Computed values

optB88-vdW run on HfTiVN3 (space group Imm2), (010) surface, 4.4 Å film finished: calculated band gap = 0.00 eV
revPBE run on LaMnSi (space group P4/nmm), (100) surface, 10.0 Å film finished: calculated band gap = 0.00 eV